Computed values

Ge4SeTe3 (C2/m) was studied in DFT (r2SCAN), where its lattice constant a equals 13.80 Å, its lattice constant b equals 4.163 Å, its lattice constant c equals 7.190 Å, its density equals 6.141 g/cm³, its mean distance to the nearest neighbour equals 2.903 Å and its β of the conventional cell equals 99.88 °.